Simulation summary

HSE06 run on InAsS4 [I-4], germanium on the arsenic site (Ge_{As}), 1 in every 5 substituted (remark: doubtful: it includes the strain energy of another functional's geometry) finished: substitution energy = 0.60 eV
WC run on Ca2La2AlGaS8 [Pm] (remark: doubtful: it includes the strain energy of another functional's geometry) finished: formation energy = -1.75 eV/atom